MgCdSe₂ [Pna2₁] by HSEsol → static permittivity 7.8
InGa₂N₃ [Cmc2₁] by r²SCAN → static permittivity 11.1
BaTi₅O₁₁ [P2₁/c] by r2SCANh → static permittivity 46.4 [experiment: static permittivity 42 (monoclinic, ceramic, microwave frequency)]
Mg₃HgTe₄ [P-43m] by r2SCAN+rVV10 → static permittivity 10.0